YAP (yttrium orthoaluminate) by an optimally tuned hybrid with spin-orbit coupling → calculated VBM–CBM gap 8.45 eV
OsAsP in Pmn21 by HSE → calculated VBM–CBM gap 1.15 eV
Pb₂TeO₆ in #149 by HSE → calculated VBM–CBM gap 2.25 eV
Ca2Y2O5 in R-3m by HSE → calculated VBM–CBM gap 5.51 eV